Computed values

Task: estimate the r2SCAN molecular dynamics result for the recoil ejection of GeCl from the surface of (100)-oriented Ge slab with a 2×1 reconstruction and every dimer atom singly terminated by Cl (GeCl with 3 Ge-Ge bonds to the surface given 6.496 eV of translational energy straight out along the normal, its Ge starting 2.03 Å under the highest atom, single run in a 1.28 nm² cell at 0 K).
Answer: peak restoring force on the GeCl group 3.54 eV/Å, outward normal displacement Δz of GeCl at the force maximum 1.03 angstrom, GeCl exit angle relative to the normal as it clears the surface 15 °, in-plane centre-of-mass kinetic energy of the GeCl group as it comes free 0.04 eV, kinetic energy of the GeCl group about its centre of mass as it comes free 0.16 eV and kinetic energy in the slab upon escape of the GeCl species 0.71 eV